{"compound": "the aqueous cleavage of the Si-N bond of Si(NHSiH3)2F-NHSiH3 (a cluster model of silicon nitride) by water (helped by H3PO4)", "system": "3 further explicit waters, etchant at 1 mol/L, associative path", "method": "LC-ωPBE-D3(BJ)/SMD//B3LYP-D4", "remark": "this method missed its lab check; ωB97M-V's Si-N barriers are far below those from measured etch rates", "ΔG‡ at 25 °C (maximum rise in G from the reactants or any prior on- or off-path minimum) [kJ/mol]": 64.8, "lg(k/s⁻¹) per bond from Eyring theory at 25 °C and c(etchant) = 1 mol/L": 1.4}
{"compound": "Si-Si oxidation in SiH2(SiH3)-SiH3 (Si cluster model) by aqueous H2O2 + HF", "system": "3 further explicit waters, etchant at 1 mol/L, its parts already together, one-step oxidation", "method": "ωB97M-V/C-PCM//B3LYP-D4", "remark": "this method missed its lab check", "Gibbs energy of activation at 25 °C taken as the largest increase from the reactants or any preceding minimum [kJ/mol]": 136.3, "lg(k/s⁻¹) per bond from Eyring theory at 25 °C and c(preassociated etchant) = 1 mol/L": -11.1}